Simulation summary

Calculations on K3TbCl6 in R3 with r2SCAN, of the electrons alone, at long wavelengths yield a n of 1.536 and a Δn of 0.005. Experimentally, BP (F-43m) has a refractive index of 3.1 (zincblende, visible range). Calculations on zinc-blende boron phosphide in F-43m, cubic with r2SCAN, of the electrons alone, at long wavelengths yield a n of 2.957 and a Δn of 0.000. Calculations on monoclinic CsHfF5 in Cm, monoclinic with r2SCAN, of the electrons alone, at long wavelengths yield a n of 1.525 and a Δn of 0.037. Calculations on KCuThTeS2 in Cmcm with r2SCAN, of the electrons alone yield a n of 2.305.